{"compound": "MoO2Cl2 adsorbed on silicon-terminated Mo3Si(110) after deposition of 8.9 at./nm² of silicon", "system": "1.35 nm² cell", "method": "rev-vdW-DF2", "remark": "an adsorbed state may be short-lived", "shortest Mo-Si distance (adsorbate Mo, surface Si) [Å]": 2.51, "shortest O-Si distance (adsorbate O, surface Si) [Å]": 1.66, "d_max(Mo-Cl) within the adsorbate [Å]": 2.33, "d_max(Mo-O) within the adsorbate [Å]": 2.32}